Calculated properties

TiNbSi4 (F222), (110) surface, 6.2 Å film / DFT (PBE) (remark: doubtful: it includes the strain energy of another functional's geometry) / surface formation energy: 2.42 J/m^2
chalcopyrite CuInS2 (I-42d), (110) surface, 5.9 Å film / DFT (PBEsol) (remark: doubtful: it includes the strain energy of another functional's geometry) / surface formation energy: 0.58 J/m^2
gamma-cuprous chloride, (1 1 0) facet, thickness t = 11.2 Å / DFT (PBE) (remark: doubtful: it includes the strain energy of another functional's geometry) / surface formation energy: -0.20 J/m^2
FeCoNi<sub>2</sub>B<sub>2</sub> (Fmm2), (1 1 0) facet, thickness t = 7.2 Å / MACE-MPA-0 (machine-learned potential) / surface formation energy: 2.76 J/m^2
PdNi (R-3m), (11-20) surface, 5.4 Å film / MACE-MPA-0 (machine-learned potential) / surface formation energy: 1.67 J/m^2
ordered Zr<sub>0.5</sub>Ti<sub>0.5</sub>Si (Pmn2<sub>1</sub>), (1 0 0) facet, thickness t = 7.5 Å / PW91 (remark: doubtful: it includes the strain energy of another functional's geometry) / surface formation energy: 1.87 J/m^2
θ-aluminium oxide, (0 0 1) facet, thickness t = 22.0 Å / DFT (PBE) / surface formation energy: 1.42 J/m^2; vs measured: Al2O3 (phase not stated): mean surface energy 0.905 J/m² (face)
MgSc<sub>2</sub>GeO<sub>6</sub> (P2<sub>1</sub>/c), (0 1 0) facet, thickness t = 5.3 Å / DFT (PBEsol) / surface formation energy: 1.36 J/m^2
MgZn<sub>2</sub>O<sub>3</sub> (P3m1), (11-20) facet, thickness t = 9.6 Å / rigid-ion Morse (force field) / surface formation energy: 1.28 J/m^2
C11b TaNi<sub>2</sub>, (1 1 0) facet, thickness t = 4.5 Å / DFT (PBE) / surface formation energy: 2.02 J/m^2
AgCuO2 (C2/m), (010) surface, 4.2 Å film / DFT (PBE) / surface formation energy: 1.43 J/m^2
chalcopyrite cadmium tin diarsenide (I-42d), (1 1 0) facet, thickness t = 4.3 Å / PET-MAD-S 1.6+D3(BJ) (machine-learned potential) / surface formation energy: 0.62 J/m^2